DFT results

At the HSE level, V_O–Ti_Zr in monoclinic zirconium oxide (P2₁/c) (charge +1, spin 1/2, on the O site with 3 Zr at a mean 2.09 Å, about C1 symmetry, nucleus: Ti with 6 O at 1.95 to 2.33 Å, part of the defect and with the most spin) (remark: transition-metal guests' couplings missed their lab check; much of the isotropic part may be the PAW potential's error; the orbital term is left out, and may be large) shows an isotropic HFCC of titanium-47 of 27.1 MHz. According to HSE, an Ir_Ti center in rutile titania (P4₂/mnm) (charge +3, spin 1, about D2h symmetry, nucleus: Ti with 6 O at 1.91 to 2.09 Å, 3.65 Å from the atom with the most spin, mean of 4 alike) (remark: hardly checked against measurements for such a metal; the ground state is unsure) has an isotropic HFCC of titanium-47 of -0.69 MHz and a ⁴⁷Ti anisotropic hyperfine coupling b (A∥ = a + 2b) of -0.17 MHz. At the HSE level, Ti_Hf–In_Hf in m-hafnium dioxide (charge 0, spin 1/2, about C1 symmetry, nucleus: Ti with 7 O at 1.89 to 2.27 Å, part of the defect, 2.05 Å from the atom with the most spin) (remark: transition-metal guests' couplings missed their lab check; a lower, rearranged state exists; much of the isotropic part may be the PAW potential's error; the orbital term is left out, and may be large) shows an isotropic HFCC of titanium-47 of 3.53 MHz. At the DD-PBE0 on HSE06 geometries level, Si on N's site next to Ti on Si's site in β-Si3N4 (P63/m) (charge +2, spin 3/2, on the N site with 3 Si at a mean 1.74 Å, about Cs symmetry, nucleus: Ti with 5 N at 2.34 to 2.75 Å and 3 Si at 2.56 to 2.66 Å, part of the defect and with the most spin) (remark: transition-metal guests' couplings missed their lab check; the ground state is unsure; much of the isotropic part may be the PAW potential's error; the orbital term is left out, and may be large) shows an isotropic HFCC of titanium-47 of 17.8 MHz.